crystal & system & functional & remark & Zr 3d5/2 core-level binding energy (CLBE, from the surface's pre-adsorption vacuum level, aligned to one measured peak) [eV] \\
\hline
hydroxylated monoclinic ZrO2(-111) surface (4.5 bridging OH/nm²) & surface Zr atom (bonded to 6 O; 1.3 Å below the adsorbate-free surface's top heavy atom) beside the adsorbed product of the step O-H* + (O)2Zr(NMe2)2* → (O)3Zr(NMe2)* + HNMe2 (earlier: Zr(NMe2)4 binds at O-H and loses NMe2 as HNMe2, then the grafted group loses NMe2 as HNMe2 to another O-H), coverage 0.75 × 10¹⁴ cm⁻² & PBEsol ΔSCF on r2SCAN+rVV10 geometries & its lab check passed, but had no case like this; its calibration, in a metal, may not carry over; the product may have lower forms; less sure, as electrons probably drifted into a level that the hole pulls down; less sure for a transition metal in a compound & 186.07 \\